compound & case & method & remark & quadrupole coupling C_Q of ¹¹⁵In [MHz] \\
\hline
InGaZnO4 quenched into the amorphous state at 270 K ps⁻¹ & In atom (bonded to 6 O; 2.67 Å from the defect) at an O vacancy holding two H (charge 0; as two H on metals; the missing O was bonded to 2 In, 1 Ga and 1 Zn; nearest metals Ga at 1.8 Å, In at 2.2 Å, In at 2.3 Å, Zn at 2.3 Å and In at 3.6 Å) & HSE06 on r²SCAN geometries & such values missed their lab check, which had only other elements; a learned potential made the glass & -398 \\